Simulation summary

With PBE with spin-orbit coupling, we obtain for orthorhombic IrAsSe in Pmn2_1, no. 31 a ΔE_spin at the VBM (GGA-PBE) of 7 meV, a CBM spin splitting (PBE) of 158 meV, a single-axis share of the CBM spin texture (DFT-PBE) of 100 %, an overall share of the conduction edge's spins on one axis in PBE of 100 % and a PBE valley splitting at the VBM of 0.000 meV.